Calculated properties

| Formula | Case | Functional | Remark | Transition-state energy referenced to the vapour-phase reactant [eV] |
|---|---|---|---|---|
| the reaction HCOOH* → HCOO* + H* on Ru(10-15) precovered with 8.9 CO per nm² | 1.35 nm² cell | r²SCAN+rVV10//rev-vdW-DF2 | the same calculation in rev-vdW-DF2 missed its lab check on clean surfaces' barriers; the search may have missed a lower arrangement of the layer; any barrier to entering the layer is left out | -0.67 |